DFT results

Task: estimate the HSE06 hybrid DFT result for a Zr6AlO(11-20) slab (#148) (12.5 Å film) (remark: doubtful: it includes the strain energy of another functional's geometry).
Answer: specific surface energy 2.1 J m-2

Q: What does r2SCAN meta-GGA give for a substitutional Si impurity at the In site (Si_In) (8-fold site) in Ca3Zn8In3 (#12) (1 in 6)?
A: The energy of substitution is 0.5 eV.

Task: estimate the r2SCAN+SOC result for the (001) surface of ZrInSn (Cmcm) (4.2 Å film) (remark: doubtful: it includes the strain energy of another functional's geometry).
Answer: specific surface energy 1.0 J m-2

Task: estimate the r2SCAN meta-GGA result for a Co4Ni(0 1 0) slab (#71) (7.0 Å film) (remark: doubtful: it includes the strain energy of another functional's geometry).
Answer: specific surface energy 2.5 J m-2